Computed values

With r²SCAN, we obtain for LiYPtGe2 [I-4m2] an intraband plasma frequency of 4.43 eV, a √⟨v_F²⟩ of 6.79 ×10⁵ m/s, a λ × ρ_0 of 17.7 ×10⁻¹⁶ Ω m², a minimum plasma frequency of 4.36 eV, a largest principal value of ω_p of 4.55 eV and a best-axis ρλ of 15.4 ×10⁻¹⁶ Ω m².

Calculations on Ca3Ga3SbSi2O14 [P321] with r2SCAN shifted to the HSE06 gap yield a static refractive index n(0) of 1.73, a high-frequency dielectric constant ε_∞ of 3.01, a n(589 nm) of 1.75, a double refraction at long wavelengths of 0.020, a birefringence value (Δn) at λ = 589 nm of 0.020 and an Abbe coefficient of 56.

Calculations on Ta2CTeS [P3m1] with r2SCAN+rVV10 yield a Ta 5d PDOS per atom integrated over occupied states of 3.9, a C 2p PDOS per atom integrated over occupied states of 3.4, a centre of gravity of the occupied C 2p states with respect to the Fermi energy of -5.07 eV, a Te 5s PDOS per atom integrated over occupied states of 1.8, a centre of gravity of the occupied Te 5s states with respect to the Fermi energy of -11.66 eV and a Te 5p PDOS per atom integrated over occupied states of 4.1.

With r²SCAN, we obtain for CrMnCoGa [F-43m] a B_0 of 124 GPa.